* amorphous mixed oxide of indium, gallium and zinc in the atomic proportions 5:1:6, O atom (bonded to 2 In and 2 Zn; 3.46 Å from the defect) at an O vacancy (charge +2; the missing O was bonded to 4 Zn; nearest metals Zn at 2.5 Å, Zn at 2.6 Å, Zn at 2.6 Å, Zn at 2.9 Å and Zn at 3.0 Å): r²SCAN (remark: not checked against measurements; a learned potential made the glass; without the cell's charged background, about 0.2 eV higher per unit of positive charge; with the core hole its sign may differ) initial-state chemical shift of the O 1s binding energy from its mean in the defect-free film 0.02 eV, defect-induced initial-state shift in the O 1s binding energy of the same atom 0.18 eV
* amorphous GaZnO_x (Ga/Zn = 1/1), O atom (bonded to 2 Ga and 1 Zn; 2.96 Å from the defect) at an O vacancy with one H 2.2 Å away (charge -1; as H on metal; the missing O was bonded to 1 Ga and 3 Zn; the metals nearest to the vacant site are Ga at 1.5 Å, Zn at 1.7 Å, Zn at 1.8 Å, Zn at 2.0 Å and Ga at 3.3 Å): r²SCAN (remark: not checked against measurements; a learned potential made the glass; metals trap two of the electrons; without the cell's charged background, about 0.2 eV higher per unit of positive charge; with the core hole its sign may differ) initial-state chemical shift of the O 1s binding energy from its mean in the defect-free film -0.13 eV, defect-induced initial-state shift in the O 1s binding energy of the same atom 0.14 eV
* amorphous InGaO_x (In/Ga = 1/5), O atom (bonded to 3 Ga; 2.88 Å from the defect) at an O vacancy (charge +2; the missing O was bonded to 3 Ga; nearest metals Ga at 1.4 Å, Ga at 2.2 Å, Ga at 2.4 Å, Ga at 3.4 Å and Ga at 3.5 Å): r²SCAN (remark: not checked against measurements; a learned potential made the glass; the structure isn't a minimum in HSE06; includes a lasting rearrangement of the glass; without the cell's charged background, about 0.2 eV higher per unit of positive charge; with the core hole its sign may differ) initial-state chemical shift of the O 1s binding energy from its mean in the defect-free film -0.13 eV, defect-induced initial-state shift in the O 1s binding energy of the same atom 0.09 eV
* amorphous InZnO_x (In/Zn = 2/1), O atom (bonded to 4 In; 3.49 Å from the defect) at an O vacancy (charge 0; the missing O was bonded to 3 In and 1 Zn; nearest metals In at 1.6 Å, Zn at 1.8 Å, In at 2.0 Å, In at 2.9 Å and In at 3.7 Å): r²SCAN (remark: not checked against measurements; a learned potential made the glass; includes a lasting rearrangement of the glass; with the core hole its sign may differ) initial-state chemical shift of the O 1s binding energy from its mean in the defect-free film 0.33 eV, defect-induced initial-state shift in the O 1s binding energy of the same atom 0.03 eV
* non-crystalline Ga2O3, O atom (bonded to 3 Ga; 3.97 Å from the defect) (the higher in shift of 2 such) at interstitial H (charge -1; as a hydroxyl; nearest metals Ga at 2.4 Å, Ga at 2.6 Å, Ga at 2.6 Å, Ga at 2.7 Å and Ga at 2.8 Å): r²SCAN (remark: not checked against measurements; a learned potential made the glass; metals trap two of the electrons; includes a lasting rearrangement of the glass; without the cell's charged background, about 0.2 eV higher per unit of positive charge; with the core hole its sign may differ) initial-state chemical shift of the O 1s binding energy from its mean in the defect-free film 0.95 eV, defect-induced initial-state shift in the O 1s binding energy of the same atom 0.45 eV
* amorphous InGaO_x (In/Ga = 1/2), O atom (bonded to 3 In and 1 Ga; 3.90 Å from the defect) at an O vacancy holding two H (charge +2; as one H on metal and a hydroxyl; the missing O was bonded to 3 Ga; nearest metals Ga at 2.0 Å, Ga at 2.1 Å, Ga at 2.3 Å, Ga at 2.8 Å and Ga at 3.1 Å): r²SCAN (remark: not checked against measurements; a learned potential made the glass; without the cell's charged background, about 0.2 eV higher per unit of positive charge; with the core hole its sign may differ) initial-state chemical shift of the O 1s binding energy from its mean in the defect-free film 0.24 eV, defect-induced initial-state shift in the O 1s binding energy of the same atom 0.12 eV
* amorphous In-Ga-Zn oxide (In:Ga:Zn = 2:3:1), O atom (bonded to 2 In and 1 Ga; 3.74 Å from the defect) at an O vacancy (charge +2; the missing O was bonded to 4 In; nearest metals In at 2.0 Å, In at 2.3 Å, In at 2.3 Å, In at 2.4 Å and Ga at 3.8 Å): r²SCAN (remark: not checked against measurements; a learned potential made the glass; includes a lasting rearrangement of the glass; without the cell's charged background, about 0.2 eV higher per unit of positive charge; with the core hole its sign may differ) initial-state chemical shift of the O 1s binding energy from its mean in the defect-free film 0.34 eV, defect-induced initial-state shift in the O 1s binding energy of the same atom -0.05 eV
* amorphous GaZnO_x (Ga/Zn = 1/5), O atom (bonded to 4 Zn; 3.29 Å from the defect) at interstitial H (charge +1; as a hydroxyl; nearest metals Zn at 2.6 Å, Zn at 2.6 Å, Zn at 2.7 Å, Zn at 3.1 Å and Ga at 3.4 Å): r²SCAN (remark: not checked against measurements; a learned potential made the glass; includes a lasting rearrangement of the glass; without the cell's charged background, about 0.2 eV higher per unit of positive charge; with the core hole its sign may differ) initial-state chemical shift of the O 1s binding energy from its mean in the defect-free film 0.01 eV, defect-induced initial-state shift in the O 1s binding energy of the same atom 0.28 eV
* amorphous GaZnO_x (Ga/Zn = 2/1), O atom (bonded to 2 Ga and 1 Zn; 3.95 Å from the defect) at interstitial H (charge +1; as a hydroxyl; nearest metals Ga at 2.3 Å, Zn at 2.4 Å, Ga at 2.5 Å, Ga at 2.5 Å and Zn at 2.6 Å): r²SCAN (remark: not checked against measurements; a learned potential made the glass; without the cell's charged background, about 0.2 eV higher per unit of positive charge; with the core hole its sign may differ) initial-state chemical shift of the O 1s binding energy from its mean in the defect-free film -0.27 eV, defect-induced initial-state shift in the O 1s binding energy of the same atom 0.17 eV
* amorphous InGaO_x (In/Ga = 3/1), O atom (bonded to 1 In and 2 Ga; to 2 In and 1 Ga without the defect; 2.36 Å from the defect) at an O vacancy (charge +2; the missing O was bonded to 2 In and 1 Ga; nearest metals In at 2.3 Å, Ga at 2.3 Å, In at 2.4 Å, Ga at 3.2 Å and In at 3.4 Å): r²SCAN (remark: not checked against measurements; a learned potential made the glass; includes a lasting rearrangement of the glass; without the cell's charged background, about 0.2 eV higher per unit of positive charge; with the core hole its sign may differ) initial-state chemical shift of the O 1s binding energy from its mean in the defect-free film -0.20 eV, defect-induced initial-state shift in the O 1s binding energy of the same atom 0.37 eV
* amorphous mixed oxide of indium, gallium and zinc in the atomic proportions 3:2:1, O atom (bonded to 1 In and 2 Ga; to 2 In and 2 Ga without the defect; 2.35 Å from the defect) at an O vacancy (charge +2; the missing O was bonded to 1 In and 2 Ga; nearest metals Ga at 1.9 Å, Ga at 2.1 Å, In at 2.1 Å, In at 3.3 Å and Ga at 3.5 Å): r²SCAN (remark: not checked against measurements; a learned potential made the glass; includes a lasting rearrangement of the glass; without the cell's charged background, about 0.2 eV higher per unit of positive charge; with the core hole its sign may differ) initial-state chemical shift of the O 1s binding energy from its mean in the defect-free film 0.61 eV, defect-induced initial-state shift in the O 1s binding energy of the same atom 0.80 eV
* amorphous mixed oxide of indium, gallium and zinc in the atomic proportions 3:1:1, O atom (bonded to 3 In and 1 Zn; 2.66 Å from the defect) at an O vacancy holding one H (charge +1; as H on metal; the missing O was bonded to 3 In and 1 Zn; nearest metals In at 2.1 Å, In at 2.2 Å, Zn at 2.6 Å, In at 2.7 Å and Zn at 2.9 Å): r²SCAN (remark: not checked against measurements; a learned potential made the glass; without the cell's charged background, about 0.2 eV higher per unit of positive charge; with the core hole its sign may differ) initial-state chemical shift of the O 1s binding energy from its mean in the defect-free film 0.46 eV, defect-induced initial-state shift in the O 1s binding energy of the same atom -0.07 eV
* amorphous mixed oxide of indium, gallium and zinc in the atomic proportions 3:1:2, O atom (bonded to 2 In and 2 Zn; 3.28 Å from the defect) at an O vacancy holding one H (charge -1; as H on metal; the missing O was bonded to 1 In and 2 Zn; nearest metals Zn at 1.8 Å, In at 1.9 Å, Zn at 1.9 Å, In at 3.1 Å and Ga at 3.5 Å): r²SCAN (remark: not checked against measurements; a learned potential made the glass; it may ionize in a larger cell; metals trap two of the electrons, and in HSE06 such forms are almost never as stable as charge +1; without the cell's charged background, about 0.2 eV higher per unit of positive charge; with the core hole its sign may differ) initial-state chemical shift of the O 1s binding energy from its mean in the defect-free film -0.05 eV, defect-induced initial-state shift in the O 1s binding energy of the same atom -0.01 eV
* amorphous GaZnO_x (Ga/Zn = 1/2), O atom (bonded to 1 Ga and 2 Zn; to 1 Ga and 3 Zn without the defect; 1.42 Å from the defect) at interstitial H (charge -1; as a hydroxyl; nearest metals Zn at 2.2 Å, Zn at 2.4 Å, Zn at 2.4 Å, Zn at 2.5 Å and Zn at 2.6 Å): r²SCAN (remark: not checked against measurements; a learned potential made the glass; metals trap two of the electrons, and in HSE06 such forms are almost never as stable as charge +1; includes a lasting rearrangement of the glass; without the cell's charged background, about 0.2 eV higher per unit of positive charge; with the core hole its sign may differ) initial-state chemical shift of the O 1s binding energy from its mean in the defect-free film -0.24 eV, defect-induced initial-state shift in the O 1s binding energy of the same atom -0.28 eV
* amorphous InZnO_x (In/Zn = 1/3), O atom (bonded to 1 In and 3 Zn; 3.09 Å from the defect) at an O vacancy with one H 4.1 Å away (charge -1; as H on metal; the missing O was bonded to 1 In and 3 Zn; the metals nearest to the vacant site are In at 1.4 Å, Zn at 1.8 Å, Zn at 2.1 Å, Zn at 2.7 Å and Zn at 3.3 Å): r²SCAN (remark: not checked against measurements; a learned potential made the glass; it may ionize in a larger cell; metals trap two of the electrons, and in HSE06 such forms are almost never as stable as charge +1; without the cell's charged background, about 0.2 eV higher per unit of positive charge; with the core hole its sign may differ) initial-state chemical shift of the O 1s binding energy from its mean in the defect-free film -0.10 eV, defect-induced initial-state shift in the O 1s binding energy of the same atom 0.04 eV
* amorphous InGaO_x (In/Ga = 2/1), O atom (bonded to 4 In; 3.30 Å from the defect) at interstitial H (charge -1; as H on metal; nearest metals In at 1.9 Å, In at 1.9 Å, Ga at 2.6 Å, In at 3.2 Å and Ga at 3.3 Å): r²SCAN (remark: not checked against measurements; a learned potential made the glass; usually not the lowest form at this charge; includes a lasting rearrangement of the glass; without the cell's charged background, about 0.2 eV higher per unit of positive charge; with the core hole its sign may differ) initial-state chemical shift of the O 1s binding energy from its mean in the defect-free film 0.00 eV, defect-induced initial-state shift in the O 1s binding energy of the same atom 0.04 eV
* amorphous mixed oxide of indium, gallium and zinc in the atomic proportions 10:1:1, O atom (bonded to 3 In and 1 Ga; 3.32 Å from the defect) at an O vacancy holding one H (charge -1; as H on metal; the missing O was bonded to 4 In; nearest metals In at 1.7 Å, In at 1.9 Å, In at 2.6 Å, In at 2.6 Å and In at 4.0 Å): r²SCAN (remark: not checked against measurements; a learned potential made the glass; it may ionize in a larger cell; metals trap two of the electrons, and in HSE06 such forms are almost never as stable as charge +1; without the cell's charged background, about 0.2 eV higher per unit of positive charge; with the core hole its sign may differ) initial-state chemical shift of the O 1s binding energy from its mean in the defect-free film -0.04 eV, defect-induced initial-state shift in the O 1s binding energy of the same atom 0.01 eV
* amorphous In-Ga-Zn oxide (In:Ga:Zn = 2:1:3), O atom (bonded to 3 In and 1 Zn; 3.79 Å from the defect) at interstitial H (charge +1; as a hydroxyl; nearest metals Zn at 2.3 Å, Ga at 2.5 Å, Ga at 2.6 Å, In at 2.6 Å and In at 2.9 Å): r²SCAN (remark: not checked against measurements; a learned potential made the glass; without the cell's charged background, about 0.2 eV higher per unit of positive charge; with the core hole its sign may differ) initial-state chemical shift of the O 1s binding energy from its mean in the defect-free film 0.11 eV, defect-induced initial-state shift in the O 1s binding energy of the same atom 0.07 eV
* amorphous InZnO_x (In/Zn = 5/1), O atom (bonded to 3 In; to 4 In without the defect; 2.88 Å from the defect) at an O vacancy holding two H (charge 0; as two H on metals; the missing O was bonded to 2 In and 1 Zn; nearest metals Zn at 2.0 Å, In at 2.2 Å, In at 2.5 Å, Zn at 2.7 Å and In at 3.5 Å): r²SCAN (remark: not checked against measurements; a learned potential made the glass; includes a lasting rearrangement of the glass; with the core hole its sign may differ) initial-state chemical shift of the O 1s binding energy from its mean in the defect-free film -0.37 eV, defect-induced initial-state shift in the O 1s binding energy of the same atom -0.11 eV
* amorphous mixed oxide of indium, gallium and zinc in the atomic proportions 5:1:3, O atom (bonded to 2 In and 1 Zn; to 2 In and 2 Zn without the defect; 2.90 Å from the defect) at an O vacancy holding one H (charge +1; as H on metal; the missing O was bonded to 1 In, 1 Ga and 1 Zn; nearest metals Ga at 1.7 Å, Zn at 1.8 Å, In at 2.3 Å, Zn at 3.4 Å and In at 3.5 Å): r²SCAN (remark: not checked against measurements; a learned potential made the glass; without the cell's charged background, about 0.2 eV higher per unit of positive charge; with the core hole its sign may differ) initial-state chemical shift of the O 1s binding energy from its mean in the defect-free film -0.02 eV, defect-induced initial-state shift in the O 1s binding energy of the same atom 0.10 eV
* amorphous mixed oxide of indium, gallium and zinc in the atomic proportions 4:1:1, O atom (bonded to 1 In and 2 Ga; 2.47 Å from the defect) at an O vacancy with one H 4.2 Å away (charge -1; as H on metal; the missing O was bonded to 1 In and 2 Ga; the metals nearest to the vacant site are Zn at 1.7 Å, In at 1.8 Å, In at 2.3 Å, In at 2.4 Å and Ga at 3.5 Å): r²SCAN (remark: not checked against measurements; a learned potential made the glass; metals trap two of the electrons, and in HSE06 such forms are almost never as stable as charge +1; without the cell's charged background, about 0.2 eV higher per unit of positive charge; with the core hole its sign may differ) initial-state chemical shift of the O 1s binding energy from its mean in the defect-free film 0.17 eV, defect-induced initial-state shift in the O 1s binding energy of the same atom 0.03 eV
* low-density amorphous InGaZnO4 (4.75 g/cm³), O atom (bonded to 2 Ga and 1 Zn; 2.56 Å from the defect) at an O vacancy holding one H (charge -1; as H on metal; the missing O was bonded to 2 In, 1 Ga and 1 Zn; nearest metals In at 1.7 Å, Ga at 2.0 Å, In at 2.4 Å, Zn at 2.7 Å and Zn at 3.4 Å): r²SCAN (remark: not checked against measurements; a learned potential made the glass; it may ionize in a larger cell; metals trap two of the electrons, and in HSE06 such forms are almost never as stable as charge +1; without the cell's charged background, about 0.2 eV higher per unit of positive charge; with the core hole its sign may differ) initial-state chemical shift of the O 1s binding energy from its mean in the defect-free film 0.44 eV, defect-induced initial-state shift in the O 1s binding energy of the same atom -0.13 eV
* amorphous In-Ga-Zn oxide (In:Ga:Zn = 1:4:1), O atom (bonded to 2 In and 1 Ga; to 2 In, 1 Ga and 1 Zn without the defect; 2.20 Å from the defect) at interstitial H (charge -1; as a hydroxyl; nearest metals Zn at 2.3 Å, Ga at 2.3 Å, In at 2.5 Å, Ga at 2.8 Å and Ga at 3.0 Å): r²SCAN (remark: not checked against measurements; a learned potential made the glass; metals trap two of the electrons, and in HSE06 such forms are almost never as stable as charge +1; without the cell's charged background, about 0.2 eV higher per unit of positive charge; with the core hole its sign may differ) initial-state chemical shift of the O 1s binding energy from its mean in the defect-free film -0.23 eV, defect-induced initial-state shift in the O 1s binding energy of the same atom -0.48 eV
* amorphous Ga-Zn oxide (Ga:Zn = 5:1), O atom (bonded to 1 Ga and 2 Zn; 2.58 Å from the defect) at interstitial H (charge -1; as a hydroxyl; nearest metals Ga at 2.4 Å, Ga at 2.6 Å, Zn at 2.7 Å, Ga at 3.0 Å and Ga at 3.2 Å): r²SCAN (remark: not checked against measurements; a learned potential made the glass; metals trap two of the electrons; includes a lasting rearrangement of the glass; without the cell's charged background, about 0.2 eV higher per unit of positive charge; with the core hole its sign may differ) initial-state chemical shift of the O 1s binding energy from its mean in the defect-free film -0.38 eV, defect-induced initial-state shift in the O 1s binding energy of the same atom 0.19 eV